1. O2 Si1 (P2_12_12_1, orthorhombic), (001)-plane biaxial strain: +1%, cell clamped out of plane: MACE-MPA-0 (machine-learned potential) energy difference ΔE with respect to the unstrained lattice 0.510 meV per atom, mean in-plane normal stress in the tension-positive convention 0.506 GPa
2. rhombohedral Bi2Se3 (R-3m, rhombohedral), +0.5% [11-20] uniaxial strain: GFN1-xTB (tight binding) energy difference ΔE with respect to the unstrained lattice 0.104 meV per atom, stress along the uniaxial loading direction (positive for tension) 0.260 GPa
3. TaNbPd4 (Cmmm), +1% biaxial strain in the (001) plane: MACE-MPA-0 (machine-learned potential) energy difference ΔE with respect to the unstrained lattice 4.359 meV per atom, mean in-plane normal stress in the tension-positive convention 4.184 GPa
4. Ge2 Pb1 Si1 (Pmm2, orthorhombic), (001)-plane biaxial strain: +1.5%, cell clamped out of plane: HSE energy difference ΔE with respect to the unstrained lattice 4.893 meV per atom, mean in-plane normal stress in the tension-positive convention 1.929 GPa